| crystal | system | theory | remark | harmonic wavenumber [cm-1] | anharmonic wavenumber (Morse estimate) [cm-1] | harmonic wavenumber with D in place of H [cm-1] |
|---|---|---|---|---|---|---|
| hydroxylated (101) face of α-cristobalite SiO₂ with 4.9 OH nm⁻² present as single silanols | band of the C-H stretch of CH3 bonded to N (mixed with the symmetric C-H stretch of CH3 bonded to N; the lower in wavenumber of 2 such; one mode per cell) at the reacting site after the step Zr-O-H* + Hf(NMe2)4 → Zr-O-Hf(NMe2)3* + HNMe2 (earlier: ZrCl4 binds at O-H and loses Cl as HCl, then H2O replaces the grafted group's Cl with OH, releasing HCl (three times)), A_cell = 1.6 nm² | r2SCAN+rVV10 | such values missed their lab check in r2SCAN+rVV10; the product may have lower forms | 2930 | 2800 | 2113 |